First-principles data

fluorinated α-Al2O3(0001), with 15.3 F per nm², reaction Al* + 3 F* + 3 SiCl4(g) → Al vacancy + AlCl3(g) + 3 SiFCl3(g) at a top Al atom (originally bonded to 3 O and 3 F), 1.37 nm² cell by ωB97M-V//r2SCAN+rVV10 (remark: r2SCAN+rVV10 missed its lab check on which materials etch) -> overall ΔE per removed atom 3.76 eV